formula	space group	theory	result
NbCoRu$_2$	P4/mmm	r2SCAN	R(450 nm) 65 %; R(550 nm) 64 %; R(633 nm) 63 %; R(650 nm) 63 %
CdI2-type PtO$_2$	-	r2SCAN+rVV10	density-of-states mass of conduction electrons 3.3 m0; effective density of states in the conduction band at 300 K 1.5e+20 cm^-3; energy difference between the first and second conduction bands 1.31 eV; m$_h$* 2.5 m0; m*$_{DOS}$,h 10 m0; effective density of states at the valence band edge at 300 K 8.2e+20 cm^-3
CsNaSn2Br6	R3	r2SCAN+rVV10	electron eff. mass (ab plane) 0.89 m0; electron effective mass m$_e$* along the c direction 0.40 m0
YAuAs2	Cmce	r2SCAN	volume 20.6 Å3/atom
Mg$_4$Zn$_3$Ga	R$\bar{3}$m	r2SCAN	PDOS(E$_F$) of zinc 3d orbitals per eV per atom of Zn 0.005; PDOS(E$_F$) of gallium 4s orbitals per eV per atom of Ga 0.067; PDOS(E$_F$) of gallium 4p orbitals per eV per atom of Ga 0.47
CaRuBN	P4/nmm	r2SCAN	intraband plasma frequency 5.16 eV; r.m.s. Fermi speed 5.81 ×10⁵ m/s; ρ$_{0λ}$ product 11.5 ×10⁻¹⁶ Ω m²; smallest intraband plasma frequency 1.03 eV; maximum Drude plasma frequency 6.28 eV; ρλ along the most favorable axis 7.82 ×10⁻¹⁶ Ω m²
Sr$_6$AgAl	I4/mmm	r2SCAN	volume 42.8 Å3/atom
Tl$_2$ZnSnBr$_6$	R$\bar{3}$	r2SCAN+rVV10	mean Tl Bader volume 33.6 Å3; mean Zn Bader volume 11.5 Å3; mean Sn Bader volume 22.5 Å3; mean Br Bader volume 35.3 Å3